Simulation summary

monoclinic HfO2 (P21/c), (010) surface, 5.2 Å film by DFT-PBE -> mean distance to the nearest neighbour 1.973 Å, distance between the film's outermost nuclei 4.134 Å, shortest distance between two atoms 1.926 Å
γ-TiCu, (001)-oriented surface, 11.8 Å thick by DFT-PBE -> mean distance to the nearest neighbour 2.593 Å, distance between the film's outermost nuclei 9.960 Å, shortest distance between two atoms 2.562 Å
CoNiAs2 (Pnnm), (010)-oriented surface, 12.5 Å thick by DFT-PBE -> mean distance to the nearest neighbour 2.349 Å, distance between the film's outermost nuclei 11.20 Å, shortest distance between two atoms 2.298 Å
FePd (R-3m), (11-20)-oriented surface, 8.1 Å thick by DFT-PBE -> mean distance to the nearest neighbour 2.567 Å, distance between the film's outermost nuclei 6.839 Å, shortest distance between two atoms 2.447 Å
TiGe2O6 (C2), (001)-oriented surface, 5.8 Å thick by DFT-PBEsol -> mean distance to the nearest neighbour 1.744 Å, distance between the film's outermost nuclei 2.929 Å, shortest distance between two atoms 1.716 Å
HfCo2Si (P4/mmm), (110)-oriented surface, 7.9 Å thick by DFT-PBEsol -> mean distance to the nearest neighbour 2.423 Å, distance between the film's outermost nuclei 6.524 Å, shortest distance between two atoms 2.300 Å
C (R-3m), sheet, 2 layers by rVV10 -> mean distance to the nearest neighbour 1.426 Å, height between the outermost atoms 3.611 Å, mean spacing of the layers 3.611 Å
VCoSi (Pnma), (010)-oriented surface, 5.3 Å thick by DFT-PBE -> mean distance to the nearest neighbour 2.295 Å, distance between the film's outermost nuclei 3.996 Å, shortest distance between two atoms 2.230 Å
BeZnSnGeP4 (I-4), (100)-oriented surface, 5.4 Å thick by DFT-PBEsol -> mean distance to the nearest neighbour 2.246 Å, distance between the film's outermost nuclei 5.206 Å, shortest distance between two atoms 2.118 Å
ordered Hg0.5Cd0.5 (R-3m), (11-20)-oriented surface, 3.5 Å thick by DFT-PBE -> mean distance to the nearest neighbour 3.073 Å, distance between the film's outermost nuclei 2.230 Å, shortest distance between two atoms 3.073 Å
Na3Sn (I4/mmm), (100) surface, 9.6 Å film by DFT-PBEsol -> mean distance to the nearest neighbour 3.194 Å, distance between the film's outermost nuclei 7.675 Å, shortest distance between two atoms 3.161 Å
InBi (F-43m), (110) surface, 14.5 Å film by DFT-PBE -> mean distance to the nearest neighbour 2.954 Å, distance between the film's outermost nuclei 12.75 Å, shortest distance between two atoms 2.942 Å
Hg2ZnSSe2 (Cm), (010)-oriented surface, 8.5 Å thick by DFT-PBE -> mean distance to the nearest neighbour 2.436 Å, distance between the film's outermost nuclei 6.902 Å, shortest distance between two atoms 2.291 Å
VTiO4 (Cmmm), (100)-oriented surface, 13.0 Å thick by DFT-PBE -> mean distance to the nearest neighbour 1.845 Å, distance between the film's outermost nuclei 12.80 Å, shortest distance between two atoms 1.749 Å
NbSe2 (P63/mmc), 2D sheet, 3-layer slab by PBE+D3(BJ) -> mean distance to the nearest neighbour 2.595 Å, height between the outermost atoms 15.55 Å, mean spacing of the layers 6.083 Å
rocksalt TlI, (001)-oriented surface, 14.2 Å thick by DFT-PBE -> mean distance to the nearest neighbour 3.406 Å, distance between the film's outermost nuclei 10.52 Å, shortest distance between two atoms 3.388 Å